Simulation summary

- orthorhombic Ba3SnBr2 in Immm: r2SCAN+rVV10 mean Bader basin volume V_Bader of Ba 31.8 Å3, mean Bader basin volume V_Bader of Sn 62.6 Å3, mean Bader basin volume V_Bader of Br 42.6 Å3
- triclinic KAg2NbBr8 in P-1: r2SCAN+rVV10 mean Bader basin volume V_Bader of K 22.1 Å3, mean Bader basin volume V_Bader of Ag 22.5 Å3, mean Bader basin volume V_Bader of Nb 12.3 Å3, mean Bader basin volume V_Bader of Br 35.5 Å3
- SrY8 in Fmmm: DFT-r2SCAN mean Bader basin volume V_Bader of Sr 24.5 Å3, mean Bader basin volume V_Bader of Y 35.7 Å3
- orthorhombic KPaUO6 in Imma: DFT-r2SCAN mean Bader basin volume V_Bader of K 25.0 Å3, mean Bader basin volume V_Bader of Pa 15.9 Å3, mean Bader basin volume V_Bader of U 14.3 Å3, mean Bader basin volume V_Bader of O 18.1 Å3
- monoclinic Li2Mg2US6 in C2/m: DFT-r2SCAN mean Bader basin volume V_Bader of Li 3.8 Å3, mean Bader basin volume V_Bader of Mg 5.7 Å3, mean Bader basin volume V_Bader of U 16.9 Å3, mean Bader basin volume V_Bader of S 30.4 Å3
- orthorhombic Ni2Rh in Immm: DFT-r2SCAN mean Bader basin volume V_Bader of Ni 10.6 Å3, mean Bader basin volume V_Bader of Rh 14.4 Å3
- rhombohedral AgSb2TeSe3 in R-3m: r2SCAN+rVV10 mean Bader basin volume V_Bader of Ag 23.5 Å3, mean Bader basin volume V_Bader of Sb 22.3 Å3, mean Bader basin volume V_Bader of Te 39.0 Å3, mean Bader basin volume V_Bader of Se 31.0 Å3
- MoPt2GeSi2 in Pmc21: DFT-r2SCAN mean Bader basin volume V_Bader of Mo 14.7 Å3, mean Bader basin volume V_Bader of Pt 19.6 Å3, mean Bader basin volume V_Bader of Ge 14.3 Å3, mean Bader basin volume V_Bader of Si 11.2 Å3